Compound & Symmetry & Case & Method & Result \\
\hline
BaSrTi$_{2}$O$_{6}$ & Fm$\bar{3}$m, cubic & (111) biaxial strain, ε = +1% & DFT-PBE & a 8.018 Å; density ρ 5.371 g cm⁻³; average distance from each atom to its closest neighbor 2.168 Å; min. Ba–1NN distance 2.820 Å; longest Ba bond length in the first coordination shell 2.849 Å; strain perpendicular to the (111) plane -0.538 % \\
CoCu & P3m1, trigonal & (0001) biaxial strain, ε = +0.75% & DFT-PBE & a 2.529 Å; lattice constant c 12.50 Å; density ρ 8.809 g cm⁻³; average distance from each atom to its closest neighbor 2.493 Å; min. Co–1NN distance 2.421 Å; longest Co bond length in the first coordination shell 2.580 Å \\